DFT results

eskolaite (Cr2O3), (0001) surface plane, top layer Cr, then 3 O, from the bulk band edges by r2SCAN+U → conduction band minimum below the vacuum level 2.06 eV; vs experiment: Cr2O3 (R-3c): electron affinity 3.93 eV
AuV2S4 in Imm2, (010) surface plane, top layer 2 S, then 2 V, from the bulk band edges by DFT-r2SCAN → ionization energy 6.10 eV
BiZn2SbO6 in R3, (11-20) surface plane, top layer 2 O, then O and BiZn2Sb, from the bulk band edges by DFT-HSE06 → ionization energy 7.27 eV
sphene (CaTiSiO5) in C2/c, Si antisite on the Ti site (Si_Ti) by DFT-HSE06 → (+1/0) defect level above the top of the valence band 1.09 eV, (+1/0) defect level below the bottom of the conduction band 3.59 eV
monoclinic ZrO2 in P21/c, Ti on Zr's site next to a vacancy of Zr by DFT-HSE06 (remark: some electrons of Ti_Zr–v_Zr(-5) may be the host's own; Ti_Zr–v_Zr(-5) may not be converged; Ti_Zr–v_Zr can rearrange into a lower defect) → (-4/-5) defect level above the top of the valence band 4.77 eV, (-4/-5) defect level below the bottom of the conduction band 0.43 eV
Ca(Lu0.25Al0.75)2O4 in Pnma, chemically disordered alloy by DFT-HSE06 → calculated band gap including spin-orbit coupling 5.81 eV, calculated E_g bowing factor 2.19 eV, E_g bowing b including spin-orbit effects 2.87 eV
monoclinic HfO2, native O interstitial (O_i) by PBE0 → (+2/+1) defect level above the top of the valence band 1.28 eV, (+1/0) defect level above the top of the valence band 1.28 eV, (0/-2) defect level above the top of the valence band 2.87 eV
wurtzite BP in P63mc, interstitial Li atom (Li_i), in the growth that favours it most by r2SCAN with HSE06 band edges → E_form at the VBM (q = +1) 1.39 eV, E_form at the VBM (q = 0) 3.04 eV